Computed values

Within PBEsol, MgSbSe$_{2}$Br in C2/m (remark: doubtful) is found to have a hole effective mass (harmonic mean over directions) of 1.183 m_0.
BaSrPtZn in R3m was studied in HSE06, where its theoretical E$_{g}$ equals 0.00 eV.
Within PBEsol, Y$_{2}$PdAg in Fm$\bar{3}$m is found to have an elastic tensor component C$_{44}$ of 33.18 GPa, a ν$_{VRH}$ of 0.346, a longitudinal sound velocity v$_{l}$ (polycrystalline) of 4.146 km s⁻¹, a transverse acoustic velocity v$_{T}$ in polycrystalline form of 2.011 km s⁻¹ and a Debye temperature (elastic) of 240.9 K.
Within HSE06, MgPb$_{3}$S$_{2}$Se$_{2}$ in R3m is found to have a theoretical direct gap E$_{g}$,dir of 1.012 eV and a hole effective mass (harmonic mean over directions) of 0.190 m_0.
ordered La$_{2}$Se$_{1.5}$S$_{0.5}$Po in Cm was studied in r²SCAN, where its hole effective mass (harmonic mean over directions) equals 0.453 m_0, its G$_{Hill}$ equals 19.61 GPa, its VRH-averaged elastic modulus E equals 52.01 GPa, its max. Γ phonon freq. (computed cell) equals 231.2 cm^-1, its energy of mixing ΔE$_{mix}$ (reference states: La$_{2}$S$_{2}$Po and La$_{2}$Se$_{2}$Po, both in space group P$\bar{3}$m1) equals 5.714 meV per atom and its ν$_{VRH}$ equals 0.326.
CdMg$_{2}$SSe$_{2}$ in Imm2 was studied in PET-MAD-S 1.6+D3(BJ) (machine-learned potential), where its max. Γ phonon freq. (computed cell) equals 352.1 cm^-1.
LaAlTa$_{2}$O$_{8}$ in P2/m was studied in r2SCAN+rVV10 (remark: doubtful), where its electron band mass equals 1.02 m_0.
1T-PdSe$_{2}$ (+1.5% shear strain between [0001] and [1-100]) was studied in HSE06, where its lowest zone-centre optic mode frequency (negative when imaginary) equals 144.3 cm^-1.
CsRb$_{2}$I$_{3}$ in P$\bar{3}$m1 was studied in LDA, where its elastic tensor component C$_{13}$ equals 14.61 GPa, its elastic tensor component C$_{33}$ equals 18.48 GPa, its elastic tensor component C$_{44}$ equals 13.40 GPa, its ν$_{VRH}$ equals 0.335, its longitudinal sound velocity v$_{l}$ (polycrystalline) equals 2.418 km s⁻¹ and its transverse acoustic velocity v$_{T}$ in polycrystalline form equals 1.205 km s⁻¹.
NiCuTe in F$\bar{4}$3m (-2% biaxial strain in the (001) plane) was studied in HSE06, where its theoretical E$_{g}$ equals 0.00 eV.
Within r²SCAN, ordered LaIn$_{1.5}$Ga$_{0.5}$Al$_{2}$ in Amm2 is found to have a K$_{0}$ of 65 GPa.
Within AM05, K$_{5}$H$_{4}$F in R$\bar{3}$m (remark: doubtful: it includes the strain energy of another functional's geometry) is found to have an enthalpy of formation of -0.66 eV atom⁻¹.
AgAl$_{4}$ in R$\bar{3}$m (-1% uniaxial strain along [11-20]) was studied in PET-OMAD-S (machine-learned potential), where its E$_{strained}$ − E$_{unstrained}$ equals 0.497 meV per atom and its uniaxial stress σ (positive in tension) equals -0.995 GPa.
Ag$_{2}$ZnSnS$_{4}$ in I$\bar{4}$2m (+1% biaxial strain in the (001) plane) was studied in GW (G0W0 from r2SCAN), where its theoretical E$_{g}$ equals 1.31 eV.
Within PET-OMAD-S (machine-learned potential), SrAlSn3 in I4mm (remark: doubtful: this method may have relaxed the cell to another structure than the given one) is found to have a V/N of 27.9 Å³/atom.
HfZrMoN3 in P-6m2 was studied in optB86b-vdW (remark: doubtful: it includes the strain energy of another functional's geometry), where its enthalpy of formation equals -1.34 eV atom⁻¹.